Computed values

MgGe2O5 [Pbam] was studied in r²SCAN with independent particles and HSE06's gap, at 589 nm, where its birefringence at 589 nm, if that lies below the direct gap equals 0.043 and its refractive index at 589 nm, if that lies below the direct gap equals 1.84.
KAlMo2O8 [P-3m1] was studied in r²SCAN with independent particles and HSE06's gap, at 589 nm, where its birefringence at 589 nm, if that lies below the direct gap equals 0.037 and its refractive index at 589 nm, if that lies below the direct gap equals 1.85.